Within r²SCAN+rVV10//rev-vdW-DF2, O₃* → O₂* + O* on Ir(211) precovered with 1.8 CH₂CHCH₂/nm² (1.09 nm² cell) (remark: not checked against measurements; a stray imaginary mode, so a lower structure may lie near; an adsorbed state may be short-lived; it may split as it lands) is found to have a reaction energy at infinite separation of the adsorbed species of -2.95 eV.
The reaction O-H* + O-In(OH)2* → (O)2In(OH)* + H2O (condensation; following O-H* + InMe3 → O-InMe2* + CH4 and then O-InMe2* + H2O → O-InMe(OH)* + CH4 and then O-InMe(OH)* + H2O → O-In(OH)2* + CH4; the grafted In is bonded to one O and one OH of the surface) on amorphous SiO2 with 4.1 OH per nm² (1.45 nm² cell) was studied in rev-vdW-DF2//r²SCAN+rVV10 (remark: not checked against measurements; one patch of a glass that a learned potential made), where its reaction energy to the separated products equals 0.94 eV, its ΔE (reaction, separated products, best site found) equals 0.86 eV, its reaction energy excluding product desorption equals 0.06 eV and its gaseous product desorption energy equals 0.88 eV.
Within optB88-vdW//rev-vdW-DF2, the reaction CH2CHCO* + O* → CHCHCO* + OH* on Ni(111) (remark: not checked against measurements) is found to have a reaction energy at infinite separation of the adsorbed species of 0.06 eV.
Within rev-vdW-DF2, Rh(CH₂CHCHCH₂)(a) → Rh(a) + CH₂CHCHCH₂(a) on the (100) face of rhodium (remark: this method puts whole depositions too far uphill) is found to have a reaction energy at infinite separation of the adsorbed species of -0.13 eV.
the reaction Si3H8* → SiH3SiH2* + SiH3* on Si-terminated TaSi2(10-12) precovered with 7.9 Br per nm² (1.53 nm² cell) was studied in RPBE//rev-vdW-DF2 (remark: not checked against measurements; the surface itself rearranges; an adsorbed state may be short-lived; it may split as it lands; the layer has a lower arrangement that the search missed; may include a further rebuilding of the surface), where its reaction energy at infinite separation of the adsorbed species equals 2.61 eV.
Within r²SCAN+rVV10//rev-vdW-DF2, the reaction Al(N(CH3)2)Cl* → AlCl* + N(CH3)2* on Al/Cu-terminated η2-CuAl(001) (axes b < c < a) (remark: this method puts whole depositions too far uphill) is found to have a reaction energy at infinite separation of the adsorbed species of 0.83 eV.
the reaction TaCp2* → Ta(Cp)* + (Cp)* on N-terminated ε-TaN(10-11) was studied in r²SCAN+rVV10//rev-vdW-DF2 (remark: this method puts whole depositions too far uphill), where its reaction energy at infinite separation of the adsorbed species equals -0.22 eV.
The reaction NH2* + H2O → OH* + NH3 (surface group's replacement) on amorphous Si2N2O with 1.7 NH2, 3.4 OH and 3.4 NH per nm² (1.18 nm² cell) was studied in HSE06-D3(BJ)//r²SCAN+rVV10 (remark: not checked against measurements; its edge-sharing tetrahedra may be unusually reactive; one patch of a glass that a learned potential made), where its net energy change from isolated reactants to isolated products equals -0.22 eV, its energy change on going from infinitely separated reactants to surface-bound products, before any desorb equals -0.39 eV and its gaseous product desorption energy equals 0.17 eV.
The reaction Al-O + HCl → Al-Cl + H-O of one molecule with one Al-O bond in Zr₂Al₂O₇ in the amorphous state (at one 1.83 Å bond picked for a low product, with the attacked Al bonded to 5 O, and the leaving O to 2 Al and 1 Zr at angles of 111° and 127° to the bond) was studied in r²SCAN on r²SCAN+rVV10 geometries (remark: the same calculation in r2SCAN+rVV10 missed its lab check on reaction energies; a learned potential made the glass; other bonds change too; the search is unsure in glasses with a metal; the molecule splits at another bond first; the attacked bond doesn't fully break), where its energy of reaction from the separated gas molecule and glass, negative when energetically favored equals 0.27 eV.
Within RPBE//rev-vdW-DF2, dissociation of adsorbed CH₃CH(CH₃)NCCH₃ into CH₃C(CH₃)NCCH₃* and H* on Al-terminated NiAl(100) (remark: not checked against measurements) is found to have a reaction energy at infinite separation of the adsorbed species of 0.48 eV.
The reaction Si-O + HBr → Si-Br + H-O of one molecule with one Si-O bond in BPSG with an atomic ratio B:P:Si = 3:2:14 (modeled as Si₂₈B₆P₄O₇₅) (at one 1.61 Å bond picked as typical, with the attacked Si bonded to 4 O, and the leaving O to 2 Si at an angle of 150° to the bond) was studied in rev-vdW-DF2 on r²SCAN+rVV10 geometries (remark: the same calculation in r2SCAN+rVV10 missed its lab check on reaction energies; the glass is a bond-switching model), where its energy of reaction from the separated gas molecule and glass, negative when energetically favored equals 1.21 eV.
cleavage of CNH₂* into CNH* + H* on a D0₂₃ ZrAl₃(110) slab terminated by Al was studied in RPBE//rev-vdW-DF2 (remark: not checked against measurements), where its reaction energy at infinite separation of the adsorbed species equals 0.42 eV.
Within r²SCAN+rVV10//rev-vdW-DF2, the reaction AlH(N(CH3)2)* → AlH* + N(CH3)2* on Al-terminated Ni2Al3(10-11) (remark: this method puts whole depositions too far uphill) is found to have a reaction energy at infinite separation of the adsorbed species of -0.19 eV.
conversion of the ring species cyclo[CH₂CH₂CH₂CH₂CHCH]* to cyclo[CH₂CH₂CH₂CHCHCH]* with release of H* onto Pt(111) was studied in r²SCAN+rVV10//rev-vdW-DF2 (remark: not checked against measurements), where its reaction energy at infinite separation of the adsorbed species equals -0.51 eV.
The reaction N-Zr(NH2)2(NMe2)* + NH3 → N-Zr(NH2)3* + HNMe2 (co-reactant's ligand exchange; following N-H* + Zr(NMe2)4 → N-Zr(NMe2)3* + HNMe2 and then N-Zr(NMe2)3* + NH3 → N-Zr(NH2)(NMe2)2* + HNMe2 and then N-Zr(NH2)(NMe2)2* + NH3 → N-Zr(NH2)2(NMe2)* + HNMe2; the grafted Zr is bonded to one N, one NH and one NH2 of the surface) on β-Si₃N₄(0001) functionalized with 6.0 NH₂ and 6.0 NH per square nanometer (1.50 nm² cell) was studied in r²SCAN+rVV10 (remark: not checked against measurements), where its net energy change from isolated reactants to isolated products equals 0.24 eV, its energy of the separated products relative to the separated reactants for the best site identified equals 0.18 eV, its energy change on going from infinitely separated reactants to surface-bound products, before any desorb equals -0.30 eV and its gaseous product desorption energy equals 0.54 eV.
Within RPBE//r²SCAN+rVV10, the etch step (*N)2(*NH)GaF → the surface without it + GaF(g) (GaF leaving; once the site has reacted with 1 HF) on uncovered GaN (10-10) crystal face (0.99 nm² cell) (remark: not checked against measurements; it's only for a move to another site) is found to have an energy of reaction to the adsorbed products, before desorption of 2.84 eV.